First-principles data

According to transition-state theory with Eckart tunneling on ωB97M-V//ωB97X-D3(BJ), the gas-phase reaction Ru(chd)(CO)2 + Si(NH2)(OSiH3)3 → RuH(NHSi(OSiH3)3)(chd)(CO)2 (second reactant: a molecular model of an amino group on oxide; surface modeled: silicon oxynitride; chd: 1,3-cyclohexadiene) (remark: not checked against measurements; the pair has a much lower bound form, so the molecule may stay on the site instead) has a log10 k at 100 °C (high-pressure limit, k in cm³ molecule⁻¹ s⁻¹) of -25.2, a log10 k at 200 °C (high-pressure limit, k in cm³ molecule⁻¹ s⁻¹) of -23.7, a log10 k at 300 °C (high-pressure limit, k in cm³ molecule⁻¹ s⁻¹) of -22.7 and a log10 k at 400 °C (high-pressure limit, k in cm³ molecule⁻¹ s⁻¹) of -21.9.